DFT results

A Ca(Ga)-As(N) pair in GaN (charge +2, spin 1/2, about C1 symmetry, nucleus: Ca with 6 N at 2.17 to 2.65 Å and 2 Ga at 2.55 to 2.66 Å, part of the defect, 2.76 Å from the atom with the most spin) was studied in DFT-HSE06 (remark: the isotropic part lacks core polarization), where its ⁴³Ca hyperfine tensor eigenvalue of smallest absolute value equals -3.80 MHz, its ⁴³Ca principal hyperfine constant A_2 (middle in magnitude) equals -4.40 MHz and its largest-magnitude principal value of the ⁴³Ca hyperfine tensor equals -4.83 MHz.